When a Zn atom (bonded to 5 O at 2.02 to 2.18 Å) in InGaZnO4 with an amorphous structure (melt-quench model no. 5, without defects) is calculated with r2SCAN with semicore states (remark: such values missed their lab check; a learned potential made the glass), the nuclear quadrupole coupling constant C_Q of ⁶⁷Zn is 22.0 MHz.